Relaxed structures from a DFT study of the ligand transfer Cl* + Al(CH3)3 → CH3* + AlCl(CH3)2, which hands CH3 to a top Co atom (originally bonded to 5 Cl) on CoCl2(10-14)

They can include metastable forms and reference structures, such as a clean host or a free molecule. Learned potentials proposed many of the starting structures, and made any amorphous part.

A slab (AlC3Cl48Co24H9, net moment 72 μB), relaxed in r2SCAN+rVV10 with the first 18 atoms held:
85
Lattice="12.6963 0 0 4.9352 11.6979 0 0 0 25" pbc="T T F"
Cl 12.586 0.162 6.004
Cl 2.826 2.115 6
Cl 5.766 4.064 6.002
Cl 8.706 6.013 6.003
Cl 11.646 7.96 6.004
Cl 14.584 9.909 6.005
Cl 7.898 0.851 6.411
Cl 10.836 2.801 6.411
Cl 13.774 4.753 6.413
Cl 4.016 6.702 6.414
Cl 6.955 8.65 6.414
Cl 9.894 10.598 6.411
Co 10.335 0.365 6.519
Co 13.272 2.317 6.518
Co 3.514 4.268 6.518
Co 6.454 6.216 6.52
Co 9.395 8.165 6.52
Co 12.332 10.114 6.519
Co 7.796 1.009 8.817
Co 10.733 2.955 8.82
Co 13.67 4.906 8.822
Co 3.908 6.872 8.828
Co 6.844 8.816 8.838
Co 9.782 10.762 8.823
Cl 10.201 0.571 8.859
Cl 5.415 1.411 8.866
Cl 13.135 2.52 8.856
Cl 8.351 3.36 8.866
Cl 3.377 4.484 8.853
Cl 11.288 5.306 8.87
Cl 6.309 6.437 8.857
Cl 14.224 7.261 8.879
Cl 9.247 8.38 8.856
Cl 4.465 9.228 8.904
Cl 12.191 10.325 8.853
Cl 7.397 11.16 8.898
Cl 7.735 1.11 11.26
Co 5.36 1.51 11.312
Cl 2.973 1.948 11.271
Cl 10.664 3.053 11.262
Co 8.286 3.463 11.31
Cl 5.894 3.9 11.286
Cl 13.604 4.992 11.266
Co 11.22 5.394 11.316
Cl 8.819 5.839 11.293
Cl 3.844 6.957 11.275
Co 14.155 7.335 11.326
Cl 11.747 7.767 11.283
Cl 6.785 8.904 11.294
Co 4.393 9.325 11.347
Cl 14.672 9.71 11.342
Cl 9.738 10.854 11.266
Co 7.355 11.262 11.354
Cl 4.978 11.67 11.474
Co 2.808 2.178 13.594
Co 5.746 4.104 13.623
Co 8.676 6.037 13.632
Co 11.592 7.977 13.613
Cl 5.273 1.689 13.725
Cl 8.189 3.612 13.735
Cl 11.105 5.545 13.735
Co 14.542 9.862 13.71
Cl 10.222 0.498 13.83
Cl 14.011 7.457 13.753
Cl 4.238 9.395 13.768
Cl 7.368 11.447 13.775
Co 12.678 0.09 13.975
Cl 13.254 2.399 14.006
Cl 3.5 4.317 14.145
Cl 12.269 10.146 14.063
Cl 6.43 6.251 14.155
Cl 9.355 8.189 14.157
H 14.856 9.359 15.931
H 5.692 10.802 15.89
Al 10.762 0.234 16.079
C 5.036 11.622 16.203
H 0.711 0.799 16.424
H 10.814 2.763 16.402
C 14.742 10.267 16.544
H 13.67 10.431 16.669
C 10.316 1.933 16.913
H 9.24 2.125 16.867
H 17.394 11.242 17.185
H 15.127 9.943 17.52
H 10.607 1.98 17.966

A slab (AlC3Cl48Co24H9, net moment 72 μB), relaxed in r2SCAN+rVV10 with the first 18 atoms held:
85
Lattice="12.6963 0 0 4.9352 11.6979 0 0 0 25" pbc="T T F"
Cl 12.586 0.162 6.004
Cl 2.826 2.115 6
Cl 5.766 4.064 6.002
Cl 8.706 6.013 6.003
Cl 11.646 7.96 6.004
Cl 14.584 9.909 6.005
Cl 7.898 0.851 6.411
Cl 10.836 2.801 6.411
Cl 13.774 4.753 6.413
Cl 4.016 6.702 6.414
Cl 6.955 8.65 6.414
Cl 9.894 10.598 6.411
Co 10.335 0.365 6.519
Co 13.272 2.317 6.518
Co 3.514 4.268 6.518
Co 6.454 6.216 6.52
Co 9.395 8.165 6.52
Co 12.332 10.114 6.519
Co 7.796 1.008 8.817
Co 10.734 2.953 8.821
Co 13.67 4.909 8.823
Co 3.908 6.872 8.83
Co 6.844 8.815 8.838
Co 9.781 10.762 8.821
Cl 10.202 0.569 8.858
Cl 5.414 1.41 8.868
Cl 13.135 2.52 8.856
Cl 8.353 3.359 8.866
Cl 3.376 4.484 8.853
Cl 11.29 5.306 8.871
Cl 6.309 6.435 8.857
Cl 14.225 7.263 8.884
Cl 9.249 8.38 8.854
Cl 4.464 9.226 8.906
Cl 12.192 10.325 8.853
Cl 7.396 11.159 8.892
Cl 7.739 1.107 11.259
Co 5.364 1.504 11.314
Cl 2.972 1.944 11.27
Cl 10.666 3.049 11.262
Co 8.287 3.461 11.307
Cl 5.892 3.894 11.284
Cl 13.605 4.992 11.268
Co 11.221 5.391 11.314
Cl 8.819 5.837 11.291
Cl 3.843 6.952 11.277
Co 14.159 7.337 11.333
Cl 11.75 7.766 11.28
Cl 6.789 8.902 11.29
Co 4.393 9.325 11.349
Cl 9.736 10.852 11.263
Co 7.35 11.259 11.345
Cl 14.678 9.71 11.358
Cl 4.98 11.668 11.472
Co 2.805 2.171 13.592
Co 5.742 4.098 13.621
Co 8.672 6.033 13.63
Co 11.585 7.978 13.606
Cl 5.273 1.685 13.726
Cl 8.188 3.608 13.733
Cl 11.103 5.544 13.733
Co 14.542 9.851 13.738
Cl 14.007 7.462 13.764
Cl 4.251 9.394 13.766
Cl 7.368 11.441 13.775
Cl 10.229 0.486 13.864
Co 12.692 0.081 13.982
Cl 13.25 2.391 14.005
Cl 12.246 10.154 14.034
Cl 3.495 4.31 14.142
Cl 6.425 6.246 14.15
Cl 9.349 8.185 14.156
H 14.113 9.623 15.909
H 5.72 10.753 15.934
Al 10.801 0.109 16.088
C 5.087 11.601 16.211
H 0.776 0.781 16.375
H 15.718 9.235 16.521
C 14.964 10.025 16.478
H 10.715 2.612 16.568
H 9.158 1.876 16.932
C 10.24 1.729 17.007
H 17.452 11.297 17.223
H 14.532 10.11 17.485
H 10.492 1.721 18.072

A slab (AlC3Cl48Co24H9, net moment 72 μB), relaxed in r2SCAN+rVV10 with the first 18 atoms held:
85
Lattice="12.6963 0 0 4.9352 11.6979 0 0 0 25" pbc="T T F"
Cl 12.586 0.162 6.004
Cl 2.826 2.115 6
Cl 5.766 4.064 6.002
Cl 8.706 6.013 6.003
Cl 11.646 7.96 6.004
Cl 14.584 9.909 6.005
Cl 7.898 0.851 6.411
Cl 10.836 2.801 6.411
Cl 13.774 4.753 6.413
Cl 4.016 6.702 6.414
Cl 6.955 8.65 6.414
Cl 9.894 10.598 6.411
Co 10.335 0.365 6.519
Co 13.272 2.317 6.518
Co 3.514 4.268 6.518
Co 6.454 6.216 6.52
Co 9.395 8.165 6.52
Co 12.332 10.114 6.519
Co 7.796 1.006 8.82
Co 10.732 2.958 8.822
Co 13.666 4.922 8.827
Co 3.907 6.866 8.838
Co 6.846 8.812 8.823
Co 9.795 10.755 8.818
Cl 10.196 0.571 8.857
Cl 5.416 1.413 8.865
Cl 13.135 2.534 8.853
Cl 8.352 3.358 8.869
Cl 3.37 4.486 8.855
Cl 11.286 5.312 8.879
Cl 6.309 6.429 8.855
Cl 14.223 7.278 8.905
Cl 9.253 8.373 8.854
Cl 4.461 9.211 8.898
Cl 12.196 10.319 8.858
Cl 7.415 11.161 8.867
Cl 0.037 -0.001 11.272
Cl 7.728 1.103 11.261
Co 5.35 1.516 11.307
Cl 2.957 1.952 11.285
Cl 10.666 3.044 11.266
Co 8.284 3.445 11.316
Cl 5.886 3.892 11.292
Cl 13.6 5.005 11.275
Co 11.217 5.388 11.327
Cl 8.811 5.82 11.282
Cl 3.849 6.951 11.292
Co 14.154 7.373 11.347
Cl 11.734 7.761 11.349
Cl 6.801 8.905 11.265
Cl 9.733 10.859 11.26
Co 7.359 11.259 11.312
Co 4.418 9.312 11.35
Cl 14.741 9.719 11.471
Co 12.572 0.23 13.596
Co 2.811 2.157 13.623
Co 5.741 4.09 13.631
Co 8.657 6.028 13.613
Cl 5.254 1.664 13.733
Cl 8.169 3.597 13.737
Co 11.607 7.917 13.72
Cl 7.273 11.439 13.726
Cl 11.071 5.509 13.753
Cl 14.002 7.441 13.766
Cl 4.435 9.492 13.771
Cl 12.226 10.251 13.822
Cl 10.325 0.444 14.017
Co 14.682 9.83 13.972
Cl 13.262 2.371 14.144
Cl 9.331 8.198 14.065
Cl 3.495 4.304 14.153
Cl 6.418 6.243 14.153
H 11.886 7.371 15.899
H 15.461 8.87 15.868
Al 12.749 9.958 16.068
C 14.782 9.662 16.204
H 7.874 0.775 16.462
C 11.793 8.284 16.509
H 15.371 10.544 16.455
H 10.725 8.455 16.659
H 6.279 0.142 16.86
C 12.286 11.635 16.934
H 14.449 9.238 17.169
H 12.2 7.954 17.475
H 12.546 11.65 17.997

A slab (CCl47Co24H3, net moment 72 μB), relaxed in r2SCAN+rVV10 with the first 18 atoms held:
75
Lattice="12.6963 0 0 4.9352 11.6979 0 0 0 25" pbc="T T F"
Cl 12.586 0.162 6.004
Cl 2.826 2.115 6
Cl 5.766 4.064 6.002
Cl 8.706 6.013 6.003
Cl 11.646 7.96 6.004
Cl 14.584 9.909 6.005
Cl 7.898 0.851 6.411
Cl 10.836 2.801 6.411
Cl 13.774 4.753 6.413
Cl 4.016 6.702 6.414
Cl 6.955 8.65 6.414
Cl 9.894 10.598 6.411
Co 10.335 0.365 6.519
Co 13.272 2.317 6.518
Co 3.514 4.268 6.518
Co 6.454 6.216 6.52
Co 9.395 8.165 6.52
Co 12.332 10.114 6.519
Co 7.794 1.001 8.823
Cl 13.136 2.529 8.849
Co 10.728 2.951 8.808
Co 13.674 4.918 8.819
Co 3.912 6.87 8.843
Co 6.842 8.813 8.836
Co 9.789 10.753 8.827
Cl 10.193 0.569 8.851
Cl 5.415 1.406 8.88
Cl 8.342 3.355 8.877
Cl 3.381 4.485 8.856
Cl 11.282 5.31 8.856
Cl 6.315 6.431 8.861
Cl 14.233 7.266 8.914
Cl 9.249 8.373 8.859
Cl 4.469 9.213 8.902
Cl 12.19 10.318 8.856
Cl 7.413 11.159 8.885
Cl 10.659 3.021 11.235
Cl 0.024 0.011 11.295
Cl 7.735 1.093 11.279
Co 5.353 1.503 11.322
Cl 2.965 1.946 11.299
Co 8.285 3.442 11.323
Cl 5.896 3.889 11.297
Cl 13.599 4.983 11.252
Co 11.221 5.357 11.279
Cl 8.836 5.826 11.325
Cl 3.853 6.963 11.307
Cl 11.732 7.755 11.337
Cl 6.775 8.914 11.295
Cl 14.684 9.727 11.301
Cl 9.735 10.849 11.279
Co 7.348 11.258 11.334
Co 14.17 7.347 11.39
Co 4.384 9.325 11.371
H 12.104 9.671 13.444
Co 12.628 0.309 13.633
Co 2.895 2.189 13.639
Co 5.793 4.157 13.628
Co 14.567 10.335 13.589
Cl 5.274 1.666 13.74
Cl 11.116 5.298 13.727
Co 8.724 5.994 13.672
Co 11.722 7.565 13.656
Cl 7.263 11.428 13.741
Cl 8.162 3.597 13.765
Cl 14.004 7.347 13.784
Cl 4.216 9.599 13.778
Cl 10.429 0.759 14.079
Cl 6.49 6.318 14.13
Cl 13.38 2.443 14.172
Cl 3.574 4.351 14.161
C 12.695 10.172 14.238
Cl 9.589 8.067 14.339
H 12.209 11.144 14.376
H 12.621 9.623 15.182

A slab (AlC3Cl48Co24H9, net moment 72 μB), relaxed in r2SCAN+rVV10 with the first 18 atoms held:
85
Lattice="12.6963 0 0 4.9352 11.6979 0 0 0 25" pbc="T T F"
Cl 12.586 0.162 6.004
Cl 2.826 2.115 6
Cl 5.766 4.064 6.002
Cl 8.706 6.013 6.003
Cl 11.646 7.96 6.004
Cl 14.584 9.909 6.005
Cl 7.898 0.851 6.411
Cl 10.836 2.801 6.411
Cl 13.774 4.753 6.413
Cl 4.016 6.702 6.414
Cl 6.955 8.65 6.414
Cl 9.894 10.598 6.411
Co 10.335 0.365 6.519
Co 13.272 2.317 6.518
Co 3.514 4.268 6.518
Co 6.454 6.216 6.52
Co 9.395 8.165 6.52
Co 12.332 10.114 6.519
Co 7.798 1.002 8.815
Co 10.731 2.952 8.813
Co 13.672 4.908 8.82
Co 3.909 6.879 8.837
Co 6.84 8.816 8.847
Co 9.784 10.756 8.822
Cl 10.2 0.569 8.855
Cl 5.42 1.406 8.865
Cl 13.135 2.52 8.854
Cl 8.346 3.354 8.866
Cl 3.38 4.489 8.854
Cl 11.283 5.304 8.86
Cl 6.309 6.438 8.86
Cl 14.227 7.264 8.887
Cl 9.244 8.377 8.858
Cl 4.467 9.228 8.916
Cl 12.19 10.319 8.853
Cl 7.401 11.158 8.904
Cl 10.656 3.036 11.249
Cl 13.597 4.989 11.249
Cl 7.741 1.098 11.267
Co 5.363 1.51 11.305
Cl 2.988 1.945 11.266
Co 8.283 3.455 11.308
Cl 5.894 3.897 11.281
Co 11.214 5.375 11.295
Cl 8.816 5.833 11.298
Cl 3.841 6.97 11.295
Co 14.156 7.339 11.341
Cl 11.728 7.752 11.296
Cl 6.772 8.916 11.313
Cl 14.664 9.728 11.301
Cl 9.745 10.848 11.269
Co 4.375 9.335 11.381
Co 7.353 11.265 11.357
Cl 4.971 11.692 11.452
H 11.956 9.867 13.245
Co 2.857 2.183 13.599
Co 5.781 4.14 13.616
Co 8.703 6.034 13.639
Co 11.677 7.825 13.643
Co 14.487 10.112 13.626
Cl 5.294 1.678 13.716
Cl 8.175 3.61 13.739
Cl 11.102 5.448 13.721
Cl 13.985 7.398 13.738
Cl 4.152 9.51 13.799
Cl 7.364 11.443 13.773
Co 12.724 0.171 13.903
Cl 13.311 2.463 13.933
Cl 10.275 0.694 13.967
Cl 6.47 6.294 14.141
C 12.554 10.114 14.146
Cl 3.556 4.323 14.163
Cl 9.482 8.159 14.203
H 12.15 11.08 14.461
H 12.357 9.432 14.991
H 10.928 3.214 16.155
Cl 12.645 0.081 16.297
Al 10.488 0.713 16.307
H 14.603 9.965 16.479
H 9.282 2.928 16.724
C 10.316 2.58 16.803
H 13.285 11.081 16.856
C 14.36 10.917 16.963
H 10.641 2.756 17.832
H 14.558 10.772 18.03

A slab (AlC3Cl48Co24H9, net moment 72 μB), relaxed in r2SCAN+rVV10 with the first 18 atoms held:
85
Lattice="12.6963 0 0 4.9352 11.6979 0 0 0 25" pbc="T T F"
Cl 12.586 0.162 6.004
Cl 2.826 2.115 6
Cl 5.766 4.064 6.002
Cl 8.706 6.013 6.003
Cl 11.646 7.96 6.004
Cl 14.584 9.909 6.005
Cl 7.898 0.851 6.411
Cl 10.836 2.801 6.411
Cl 13.774 4.753 6.413
Cl 4.016 6.702 6.414
Cl 6.955 8.65 6.414
Cl 9.894 10.598 6.411
Co 10.335 0.365 6.519
Co 13.272 2.317 6.518
Co 3.514 4.268 6.518
Co 6.454 6.216 6.52
Co 9.395 8.165 6.52
Co 12.332 10.114 6.519
Co 7.811 0.984 8.791
Co 10.741 2.951 8.817
Co 13.67 4.917 8.824
Co 3.903 6.881 8.846
Co 6.838 8.822 8.843
Co 9.777 10.755 8.823
Cl 10.202 0.559 8.857
Cl 5.444 1.4 8.89
Cl 13.135 2.517 8.851
Cl 8.345 3.327 8.889
Cl 3.382 4.49 8.854
Cl 11.28 5.301 8.855
Cl 6.308 6.439 8.859
Cl 14.23 7.266 8.922
Cl 9.246 8.381 8.856
Cl 4.463 9.229 8.916
Cl 12.196 10.316 8.857
Cl 7.399 11.167 8.899
Cl 10.66 3.04 11.247
Cl 13.594 4.966 11.246
Cl 7.767 1.065 11.311
Co 5.313 1.523 11.318
Cl 2.961 1.969 11.268
Co 8.302 3.493 11.324
Cl 5.912 3.873 11.269
Co 11.22 5.373 11.304
Cl 8.816 5.847 11.287
Cl 3.848 6.986 11.309
Cl 11.729 7.737 11.296
Cl 6.781 8.921 11.294
Cl 14.698 9.736 11.332
Cl 9.727 10.862 11.266
Co 14.152 7.317 11.418
Co 4.389 9.344 11.379
Co 7.332 11.282 11.366
Cl 4.955 11.683 11.462
Co 13.711 11.166 12.905
H 11.681 9.815 12.99
Co 2.804 2.195 13.612
Co 5.77 4.117 13.613
Co 8.69 6.033 13.636
Cl 5.285 1.679 13.707
Cl 8.174 3.601 13.729
Cl 11.065 5.437 13.722
Co 11.656 7.813 13.677
Cl 13.928 7.313 13.751
C 12.24 10.224 13.846
Cl 7.359 11.488 13.759
Co 12.634 0.21 13.925
Cl 10.312 0.734 13.938
Cl 4.416 9.442 13.856
Cl 13.289 2.485 14.043
Cl 6.448 6.276 14.095
Cl 3.548 4.326 14.155
Cl 9.446 8.144 14.243
H 11.556 10.824 14.445
H 12.744 9.486 14.488
H 14.422 10.319 16.011
Al 4.15 9.528 16.225
Cl 4.987 11.611 16.31
H 14.473 8.589 16.397
H 6.427 8.393 16.479
C 14.94 9.557 16.597
H 5.135 7.237 16.802
C 5.445 8.276 16.942
H 14.768 9.791 17.652
H 5.569 8.438 18.018
